First-principles data

Ni<sub>3</sub>Pt<sub>5</sub>Si<sub>8</sub>Ge<sub>8</sub> (I4/mmm, no. 139) was studied in MACE-MPA-0 (machine-learned potential), where its bulk modulus equals 135 GPa.
Within MACE-MPA-0 (machine-learned potential), Pb<sub>6</sub>STe<sub>2</sub>Se<sub>3</sub> (C2/m, no. 12) is found to have a bulk modulus of 42 GPa.
Within r2SCAN, HfTiZrNi<sub>4</sub>Si<sub>4</sub> (Imm2, no. 44) is found to have a bulk modulus of 186 GPa.
Within PBEsol, NbRuAl<sub>2</sub> (P4/mmm, no. 123) is found to have a bulk modulus of 178 GPa.
Within PET-MAD-S 1.6 (machine-learned potential), rock-salt BaPo is found to have a bulk modulus of 30 GPa.
Y<sub>2</sub>Ag<sub>2</sub>TeS<sub>3</sub> (Cm, no. 8) was studied in r2SCAN, where its bulk modulus equals 65 GPa.
Within PBEsol, Mg<sub>4</sub>Pt<sub>3</sub> (R-3m, no. 166) is found to have a bulk modulus of 101 GPa.
Within MACE-MPA-0 (machine-learned potential), LaPdSi (P2<sub>1</sub>3, no. 198) is found to have a bulk modulus of 90 GPa.